DFT results

| compound | space group | method | result |
|---|---|---|---|
| Rb₂CdF₄ | I4/mmm | r2SCAN meta-GGA | splitting between the top two valence bands at the VBM 0.12 eV; smallest vertical gap to the next band up among states near the conduction band edge 2.97 eV; minimum VB1–VB2 splitting over states near the VBM 0.04 eV |
| LaBi₃O₄I₄ | Amm2 | r2SCAN meta-GGA | splitting between the top two valence bands at the VBM 0.21 eV; smallest vertical gap to the next band up among states near the conduction band edge 1.45 eV; minimum VB1–VB2 splitting over states near the VBM 0.10 eV |
| NaSn₂O₂F₅ | C2/m | r2SCAN+rVV10 | splitting between the top two valence bands at the VBM 0.09 eV; smallest vertical gap to the next band up among states near the conduction band edge 2.89 eV; minimum VB1–VB2 splitting over states near the VBM 0.01 eV |
| HfCl₂F₂ | I4/mmm | r2SCAN+rVV10 | splitting between the top two valence bands at the VBM 0.00 eV; smallest vertical gap to the next band up among states near the conduction band edge 0.70 eV; minimum VB1–VB2 splitting over states near the VBM 0.00 eV |
| YInF₆ | P2₁/m | r2SCAN+rVV10 | splitting between the top two valence bands at the VBM 0.29 eV; smallest vertical gap to the next band up among states near the conduction band edge 1.78 eV; minimum VB1–VB2 splitting over states near the VBM 0.10 eV; energy of the lowest opposite-spin conduction state above the conduction band minimum 0.00 eV; splitting between the spin-up and spin-down valence band maxima 0.00 eV |